First-principles data

At the r2SCAN level, Ca₂ZnGa₂ in C2/m shows an unscreened plasma frequency of 3.65 eV, a root mean square (RMS) electron velocity on the Fermi surface of 4.31 ×10⁵ m/s, an interconnect figure of merit ρλ of 17.3 ×10⁻¹⁶ Ω m², a lowest free-carrier plasma energy of 3.04 eV, a largest principal plasma frequency of 4.29 eV and a ρ × λ (best axis) of 12.9 ×10⁻¹⁶ Ω m². According to r2SCAN, V2Co2Ir2ZnAl in P-4m2 has an unscreened Drude plasma energy of 2.14 eV, a lowest of the three principal unscreened plasma energies of 1.80 eV, an energy of the lowest plasmon mode of 17.90 eV, a solar absorptance at zero transmittance of 44 %, a visible light transmittance of a 10 nm film of 11 % and a bandwidth of hyperbolic dispersion of 0.00 eV. At the r2SCAN level, V₂WIr₃ in P4/mmm shows an absorptive part of the interband relative permittivity at 0.5 eV of 29, an absorptive part of the interband relative permittivity at 0.75 eV of 18, an absorptive part of the interband relative permittivity at 1 eV of 19, an absorptive part of the interband relative permittivity at 1.25 eV of 25, an absorptive part of the interband relative permittivity at 1.5 eV of 27 and an absorptive part of the interband relative permittivity at 2 eV of 30. According to r2SCAN+rVV10, PtSnS₃ in Pnma has a solar absorptance at zero transmittance of 58 %, a visible light transmittance of a 10 nm film of 29 %, a bandwidth of hyperbolic dispersion of 0.00 eV and an average interband contribution to Im(ε) in the 800–2500 nm range of 7.9. According to r2SCAN, Nd₂As₄O₉ in P1̄ has a B/G ratio of 1.39, a longitudinal wave velocity of 3.69 km s⁻¹, a shear-wave speed c_s of 2.24 km s⁻¹, a Debye velocity of 2.47 km s⁻¹, a T_D of 293 K and a glass limit of κ_lat of 0.72 W m⁻¹ K⁻¹. According to r2SCAN, MgIrGe in P4/nmm has a reflectivity (450 nm) of 41 %, a reflectivity (550 nm) of 46 %, a reflectivity (633 nm) of 48 % and a reflectivity (650 nm) of 48 %. At the r2SCAN level, Ti₃Rh₄Au in P4/mmm shows an orbital-resolved DOS at E_F for Ti 3d (eV⁻¹ per Ti atom) of 0.66, an orbital-resolved DOS at E_F for Rh 4d (eV⁻¹ per Rh atom) of 0.36 and an orbital-resolved DOS at E_F for Au 5d (eV⁻¹ per Au atom) of 0.075. According to r2SCAN, Ba₂ZnGa₃ in Fmmm has a mean atoms-in-molecules (AIM) basin volume for Ba of 30.2 Å^3, a mean atoms-in-molecules (AIM) basin volume for Zn of 25.5 Å^3 and a mean atoms-in-molecules (AIM) basin volume for Ga of 28.8 Å^3. At the r2SCAN level, BaPt₅Si₃ in Cmcm shows a closest Pt–Si contact distance of 2.31 angstrom and a closest Ba–Si contact distance of 3.43 angstrom. According to r2SCAN, NpOsSi in Pnma has an unscreened plasma frequency of 1.24 eV, a root mean square (RMS) electron velocity on the Fermi surface of 1.31 ×10⁵ m/s, an interconnect figure of merit ρλ of 46.6 ×10⁻¹⁶ Ω m², a lowest free-carrier plasma energy of 0.73 eV, a largest principal plasma frequency of 1.73 eV and a ρ × λ (best axis) of 26.6 ×10⁻¹⁶ Ω m². According to HSE06, GdCrI₆ in C2 has a maximum absolute local magnetic moment on Gd (atomic-sphere integration) of 7.03 Bohr magnetons and a maximum absolute local magnetic moment on Cr (atomic-sphere integration) of 3.21 Bohr magnetons. At the r2SCAN+rVV10 level, C7H7CuINO2 in P21/c shows a splitting of the top two valence bands of 0.00 eV. According to r2SCAN, KBe₂AsH₂ in Cmcm has a H 1s electron count per atom (filled states) of 1.0 and a centroid of the occupied H 1s PDOS (E_VBM = 0) of -4.99 eV. According to r2SCAN, Ba2AgSn6 in P-3m1 has a formation energy per atom of -0.4 eV atom⁻¹. At the HSE06 level, La₃SbS₆ in Cmc2₁ shows a calculated E_g^dir of 2.13 eV, a calculated fundamental gap including spin–orbit effects of 1.96 eV and a calculated min. direct gap (incl. SOC) of 2.10 eV. At the r2SCAN level, Cu₄Zn₃Al in I4/mmm shows an abs(C_Q) for Al of 0.239 MHz and an Al NQR frequency ν_NQR (highest line) of 0.072 MHz. According to r2SCAN+U, MnReF6 in R-3 has a spin splitting between the valence band edges of 0.96 eV and an E_CBM(opposite spin) − E_CBM of 1.47 eV. According to r2SCAN, Cs₂AgF₅ in P4/mmm has a silver site moment of 0.43 Bohr magnetons. At the r2SCAN+rVV10 level, La4RhIrTe2 in P2/m shows a real part of the dielectric function at 633 nm of 13 and an ε_2 at 633 nm of 7.5. According to r2SCAN, Tm₈Rh₅C₁₂ in C2/m has a formation energy per atom of -0.6 eV atom⁻¹. According to r2SCAN, Zr₂IrSi in P2₁/m has an absorptive part of the interband relative permittivity at 0.5 eV of 75, an absorptive part of the interband relative permittivity at 0.75 eV of 39, an absorptive part of the interband relative permittivity at 1 eV of 31, an absorptive part of the interband relative permittivity at 1.25 eV of 27, an absorptive part of the interband relative permittivity at 1.5 eV of 26 and an absorptive part of the interband relative permittivity at 2 eV of 18. According to r2SCAN, Hf2CuAg3 in P4mm has a density of states at the Fermi level with spin-orbit coupling of 0.31 per eV per atom. At the r2SCAN+U+rVV10 level, CrICl₂ in C2/m shows an electron effective mass parallel to the layers of 6.5 m_e, an electron effective mass m_n* (density of states) of 10 m_e, a 300 K effective density of conduction-band states N_C of 8.2e+20 cm^-3, a CB1–CB2 separation within the CBM spin channel of 0.00 eV, an effective mass of a hole (m*_h) of 7.3 m_e and an in-plane hole effective mass m*_h,∥ of 7.3 m_e. According to r2SCAN+rVV10, CsKNbSeS₂ in P1̄ has a centroid of the occupied Se 4p PDOS (E_VBM = 0) of -2.34 eV, a S 3p electron count per atom (filled states) of 4.7 and a centroid of the occupied S 3p PDOS (E_VBM = 0) of -3.08 eV.